- Ge2 La1 Sc1 Si2 (P2, #3): PBE (remark: doubtful: the cell and its end members may not have kept one structure) energy of mixing from LaGeSi and ScGeSi in the I-4m2 structure 66.89 meV/atom